Simulation summary

crystal  symmetry  case  theory  result
W  Cccm  -  HSE  N(E) within ~0.2 eV of EF 0.730 states/eV per atom
VCr3B2  Fmm2  -0.8% uniaxial strain along [001]  HSE  N(E) within ~0.2 eV of EF 0.415 states/eV per atom; strain-induced change in total energy 0.977 meV per atom; uniaxial stress (tension positive) -4.495 GPa